crystal & system & theory & remark & result \\
\hline
amorphous indium zinc oxide with an atomic In:Zn ratio of 1:3 & O atom (bonded to 1 In and 3 Zn; 3.16 Å from the defect) at an O vacancy (charge 0; the missing O was bonded to 1 In and 3 Zn; nearest metals Zn at 1.4 Å, Zn at 1.8 Å, In at 2.0 Å, Zn at 2.5 Å and Zn at 3.1 Å) & r²SCAN & not checked against measurements; a learned potential made the glass; the structure isn't a minimum in HSE06; with the core hole its sign may differ & initial-state O 1s core-level shift (CLS) from the mean O binding energy in the defect-free film 0.35 eV; ΔE_B(O 1s, initial state) with respect to the same site in the defect-free cell 0.21 eV \\
amorphous InGaZnO4 (cooled at 3 K/ps) & O atom (bonded to 3 In and 1 Ga; to 2 In and 1 Ga without the defect; 2.46 Å from the defect) at an O vacancy holding one H (charge -1; as H on metal; the missing O was bonded to 2 In and 1 Ga; nearest metals Ga at 1.5 Å, In at 1.8 Å, In at 2.3 Å, Zn at 3.1 Å and Zn at 3.2 Å) & r²SCAN & not checked against measurements; a learned potential made the glass; it may ionize in a larger cell; metals trap two of the electrons, and in HSE06 such forms are almost never as stable as charge +1; without the cell's charged background, about 0.2 eV higher per unit of positive charge; with the core hole its sign may differ & initial-state O 1s core-level shift (CLS) from the mean O binding energy in the defect-free film 0.06 eV; ΔE_B(O 1s, initial state) with respect to the same site in the defect-free cell 0.16 eV \\
amorphous In-Ga-Zn oxide (In:Ga:Zn = 1:3:2) & O atom (bonded to 1 In, 1 Ga and 1 Zn; 3.92 Å from the defect) at interstitial H (charge -1; as H on metal; nearest metals Zn at 1.8 Å, In at 1.8 Å, Ga at 2.6 Å, Zn at 2.9 Å and Zn at 3.0 Å) & r²SCAN & not checked against measurements; a learned potential made the glass; usually not the lowest form at this charge; without the cell's charged background, about 0.2 eV higher per unit of positive charge; with the core hole its sign may differ & initial-state O 1s core-level shift (CLS) from the mean O binding energy in the defect-free film -0.61 eV; ΔE_B(O 1s, initial state) with respect to the same site in the defect-free cell -0.25 eV \\
a-InGaZnO (In:Ga:Zn = 1:1:4) & O atom (bonded to 1 Ga and 3 Zn; 3.81 Å from the defect) at an O vacancy holding one H (charge -1; as H on metal; the missing O was bonded to 4 Zn; nearest metals Zn at 1.9 Å, Zn at 2.1 Å, Zn at 2.1 Å, Zn at 2.8 Å and Zn at 3.0 Å) & r²SCAN & not checked against measurements; a learned potential made the glass; it may ionize in a larger cell; metals trap two of the electrons, and in HSE06 such forms are almost never as stable as charge +1; without the cell's charged background, about 0.2 eV higher per unit of positive charge; with the core hole its sign may differ & initial-state O 1s core-level shift (CLS) from the mean O binding energy in the defect-free film 0.83 eV; ΔE_B(O 1s, initial state) with respect to the same site in the defect-free cell 0.18 eV \\
amorphous indium gallium oxide with an atomic In:Ga ratio of 3:1 & O atom (bonded to 3 In and 1 Ga; 2.71 Å from the defect) at an O vacancy holding two H (charge +2; as one H on metal and a hydroxyl; the missing O was bonded to 1 In and 2 Ga; nearest metals Ga at 1.7 Å, Ga at 2.2 Å, In at 2.4 Å, In at 3.2 Å and Ga at 3.4 Å) & r²SCAN & not checked against measurements; a learned potential made the glass; includes a lasting rearrangement of the glass; without the cell's charged background, about 0.2 eV higher per unit of positive charge; with the core hole its sign may differ & initial-state O 1s core-level shift (CLS) from the mean O binding energy in the defect-free film 0.77 eV; ΔE_B(O 1s, initial state) with respect to the same site in the defect-free cell 0.04 eV \\
a-InGaZnO (In:Ga:Zn = 4:1:1) & O atom (of a hydroxyl; neighbours Zn at 2.10 Å (which has 4 O), In at 2.17 Å (5 O), In at 2.27 Å (5 O); H at 1.012 Å; 1.01 Å from the defect) at an O vacancy holding two H (charge +2; as one H on metal and a hydroxyl; the missing O was bonded to 3 In and 1 Zn; nearest metals Zn at 1.9 Å, In at 2.1 Å, In at 2.2 Å, In at 2.4 Å and In at 3.6 Å) & r²SCAN & not checked against measurements; a learned potential made the glass; without the cell's charged background, about 0.2 eV higher per unit of positive charge; with the core hole its sign may differ & initial-state O 1s core-level shift (CLS) from the mean O binding energy in the defect-free film 0.78 eV; ΔE_B(O 1s, initial state) with respect to the same site in the defect-free cell 0.65 eV \\
a-InGaZnO (In:Ga:Zn = 4:2:3) & O atom (bonded to 2 In and 1 Ga; 3.27 Å from the defect) at an O vacancy (charge 0; the missing O was bonded to 2 In and 1 Ga; nearest metals Ga at 1.4 Å, In at 1.8 Å, In at 2.3 Å, Zn at 2.7 Å and Zn at 3.4 Å) & r²SCAN & not checked against measurements; a learned potential made the glass; with the core hole its sign may differ & initial-state O 1s core-level shift (CLS) from the mean O binding energy in the defect-free film -0.16 eV; ΔE_B(O 1s, initial state) with respect to the same site in the defect-free cell 0.19 eV \\
amorphous indium gallium oxide with an atomic In:Ga ratio of 1:1 & O atom (bonded to 2 In and 1 Ga; 3.68 Å from the defect) at interstitial H (charge +1; as a hydroxyl; nearest metals In at 2.7 Å, In at 2.7 Å, In at 2.7 Å, Ga at 3.0 Å and In at 3.3 Å) & r²SCAN & not checked against measurements; a learned potential made the glass; without the cell's charged background, about 0.2 eV higher per unit of positive charge; with the core hole its sign may differ & initial-state O 1s core-level shift (CLS) from the mean O binding energy in the defect-free film -0.23 eV; ΔE_B(O 1s, initial state) with respect to the same site in the defect-free cell -0.01 eV \\
a-InGaZnO (In:Ga:Zn = 2:1:2) & O atom (neighbours Zn at 1.96 Å (which has 4 O), In at 2.15 Å (5 O), In at 2.16 Å (6 O), In at 2.25 Å (6 O)), no defects, quench #4 & r²SCAN & not checked against measurements; a learned potential made the glass & initial-state O 1s core-level shift (CLS) from the mean O binding energy in the defect-free film 0.03 eV \\
a-InGaZnO (In:Ga:Zn = 5:1:3) & O atom (bonded to 3 In and 1 Ga; 3.13 Å from the defect) at an O vacancy (charge 0; the missing O was bonded to 3 In and 1 Zn; nearest metals In at 1.7 Å, In at 1.8 Å, In at 2.7 Å, Zn at 2.7 Å and In at 3.6 Å) & r²SCAN & not checked against measurements; a learned potential made the glass; with the core hole its sign may differ & initial-state O 1s core-level shift (CLS) from the mean O binding energy in the defect-free film -0.14 eV; ΔE_B(O 1s, initial state) with respect to the same site in the defect-free cell 0.09 eV \\
a-InGaZnO (In:Ga:Zn = 2:2:1) & O atom (bonded to 3 Ga; 3.52 Å from the defect) at interstitial H (charge -1; as H on metal; nearest metals In at 2.0 Å, Ga at 2.1 Å, In at 2.2 Å, Ga at 2.6 Å and Ga at 3.0 Å) & r²SCAN & not checked against measurements; a learned potential made the glass; usually not the lowest form at this charge; without the cell's charged background, about 0.2 eV higher per unit of positive charge; with the core hole its sign may differ & initial-state O 1s core-level shift (CLS) from the mean O binding energy in the defect-free film -0.34 eV; ΔE_B(O 1s, initial state) with respect to the same site in the defect-free cell -0.07 eV \\
amorphous form of Ga₂O₃ & O atom (bonded to 3 Ga; to 4 Ga without the defect; 3.91 Å from the defect) at an O vacancy holding one H (charge -1; as H on metal; the missing O was bonded to 4 Ga; nearest metals Ga at 1.2 Å, Ga at 1.5 Å, Ga at 3.2 Å, Ga at 3.4 Å and Ga at 3.4 Å) & r²SCAN & not checked against measurements; a learned potential made the glass; metals trap two of the electrons, and in HSE06 such forms are almost never as stable as charge +1; without the cell's charged background, about 0.2 eV higher per unit of positive charge; with the core hole its sign may differ & initial-state O 1s core-level shift (CLS) from the mean O binding energy in the defect-free film 0.06 eV; ΔE_B(O 1s, initial state) with respect to the same site in the defect-free cell -0.25 eV \\
amorphous form of In₂O₃ & O atom (bonded to 3 In; to 4 In without the defect; 2.90 Å from the defect) at interstitial H (charge -1; as a hydroxyl; nearest metals In at 2.4 Å, In at 2.5 Å, In at 2.6 Å, In at 2.8 Å and In at 3.1 Å) & r²SCAN & not checked against measurements; a learned potential made the glass; the structure isn't a minimum in HSE06; metals trap two of the electrons, and in HSE06 such forms are almost never as stable as charge +1; includes a lasting rearrangement of the glass; without the cell's charged background, about 0.2 eV higher per unit of positive charge; with the core hole its sign may differ & initial-state O 1s core-level shift (CLS) from the mean O binding energy in the defect-free film -0.61 eV; ΔE_B(O 1s, initial state) with respect to the same site in the defect-free cell -0.73 eV \\
amorphous gallium zinc oxide with an atomic Ga:Zn ratio of 1:2 & O atom (bonded to 1 Ga and 3 Zn; 3.58 Å from the defect) at interstitial H (charge -1; as a hydroxyl; nearest metals Zn at 2.5 Å, Zn at 2.7 Å, Zn at 2.8 Å, Ga at 2.9 Å and Ga at 3.0 Å) & r²SCAN & not checked against measurements; a learned potential made the glass; it may ionize in a larger cell; metals trap two of the electrons, and in HSE06 such forms are almost never as stable as charge +1; without the cell's charged background, about 0.2 eV higher per unit of positive charge; with the core hole its sign may differ & initial-state O 1s core-level shift (CLS) from the mean O binding energy in the defect-free film 0.42 eV; ΔE_B(O 1s, initial state) with respect to the same site in the defect-free cell 0.02 eV \\
a-InGaZnO (In:Ga:Zn = 1:4:1) & O atom (bonded to 2 In and 2 Ga; 4.00 Å from the defect) at interstitial H (charge -1; as a hydroxyl; nearest metals Ga at 2.4 Å, Ga at 2.4 Å, Ga at 2.4 Å, Ga at 2.5 Å and Ga at 2.8 Å) & r²SCAN & not checked against measurements; a learned potential made the glass; it may ionize in a larger cell; metals trap two of the electrons, and in HSE06 such forms are almost never as stable as charge +1; without the cell's charged background, about 0.2 eV higher per unit of positive charge; with the core hole its sign may differ & initial-state O 1s core-level shift (CLS) from the mean O binding energy in the defect-free film 0.70 eV; ΔE_B(O 1s, initial state) with respect to the same site in the defect-free cell 0.13 eV \\
amorphous Ga-Zn oxide (Ga:Zn = 5:1) & O atom (bonded to 2 Ga and 1 Zn; 3.37 Å from the defect) at interstitial H (charge -1; as a hydroxyl; nearest metals Ga at 2.6 Å, Zn at 2.7 Å, Ga at 3.1 Å, Ga at 3.2 Å and Ga at 3.3 Å) & r²SCAN & not checked against measurements; a learned potential made the glass; metals trap two of the electrons, and in HSE06 such forms are almost never as stable as charge +1; includes a lasting rearrangement of the glass; without the cell's charged background, about 0.2 eV higher per unit of positive charge; with the core hole its sign may differ & initial-state O 1s core-level shift (CLS) from the mean O binding energy in the defect-free film 0.02 eV; ΔE_B(O 1s, initial state) with respect to the same site in the defect-free cell -0.15 eV \\